| crystal | space group | theory | result |
|---|---|---|---|
| Ga5 N3 P2 | R3m | PET-MAD-S 1.6 (machine-learned potential) | bulk elastic modulus 127 GPa |
| Ge2 Sn1 | Imm2 | r²SCAN | theoretical density 5.469 g/cm3; mean nearest-neighbour (NN) spacing 2.528 Å; lattice parameter a 4.225 Å; b 12.68 Å; lattice constant c 5.986 Å; mean bond length between the Sn site and its 4 nearest neighbours 2.642 Å |